Simulation summary

HSE06 hybrid DFT run on monoclinic HfO2, Ti–N defect pair (Ti_{Hf}–N_{i}), spin-polarized, total moment 1 μB at charge state +2 and 0 μB at charge state +1 (remark: a lower electronic state was found; the host also self-traps holes; from an extrapolated curve; such barriers missed their lab check, and real ones can be far lower) finished: classical hole trapping barrier from configuration-coordinate potential energy curves, defect charge +1 before capture = 0.00 eV
HSE06 hybrid DFT run on baddeleyite (ZrO2), C interstitial defect, spin-polarized, total moment 0 μB at charge state +2 and 1 μB at charge state +1 (remark: one charge is never the lowest (negative U); from an extrapolated curve; such barriers missed their lab check, and real ones can be far lower) finished: ΔE_b for electron capture, q = +2 (classical, from potential energy curves along the configuration coordinate) = 0.04 eV